Calculated properties

With PET-MAD-S 1.6 (machine-learned potential), we obtain for Mg2Hg8S2Te7Se in Pm a bulk modulus of 40 GPa.
With PET-OMat-S (machine-learned potential), we obtain for hexagonal Al3PdMg3Ge2 in No. 189 a bulk modulus of 73 GPa.
Calculations on tetragonal Cu2CoSc3 in No. 123 with PET-OMat-S (machine-learned potential) yield a bulk modulus of 97 GPa.
With PBEsol, we obtain for PbSn2SSe2 in Fmmm a bulk modulus of 56 GPa.
With r²SCAN, we obtain for tetragonal Au2Zr5HfN2 in No. 139 a bulk modulus of 172 GPa.
With SevenNet-0 (machine-learned potential), we obtain for monoclinic Zr4AsS5 in No. 12 a bulk modulus of 53 GPa.
With MEAM (force field), we obtain for CoAl3 in P63/mmc a bulk modulus of 104 GPa.
Calculations on orthorhombic PdPt3V2 in No. 65 with PBEsol yield a bulk modulus of 261 GPa.
Calculations on tetragonal RhWV2 in No. 123 with SevenNet-0 (machine-learned potential) yield a bulk modulus of 220 GPa.
Calculations on ScPt5 in P6/mmm with MACE-MPA-0 (machine-learned potential) yield a bulk modulus of 190 GPa.
Calculations on tetragonal Ag2AuMg3 in No. 123 with PET-OMAD-S (machine-learned potential) yield a bulk modulus of 72 GPa.
Calculations on monoclinic Bi3SnIn4Au4 in No. 6 with PET-MAD-S 1.6 (machine-learned potential) yield a bulk modulus of 62 GPa.